Calculated properties

Calculations on a surface Ru atom (bonded to H and 9 Ru, and to C of the adsorbate; level with the adsorbate-free surface's top heavy atom; one of 2 alike) beside intact adsorbed NiCp2 on bare Ru(0001) surface (θ = 0.99 nm⁻²) with r²SCAN ΔSCF on r²SCAN+rVV10 geometries (remark: its lab check passed, but had no case like this; partly dissociated, with a bond stretched by over 18%) yield an E_B(Ru 3d5/2) (E_F = 0, calibrated to one experimental line) of 279.72 eV, a Ru 3d5/2 BE shift from the substrate signal of -0.28 eV, an initial-state contribution to the Ru 3d5/2 core-level shift relative to the substrate peak of -0.24 eV and a final-state contribution to the Ru 3d5/2 core-level shift relative to the substrate peak of -0.04 eV.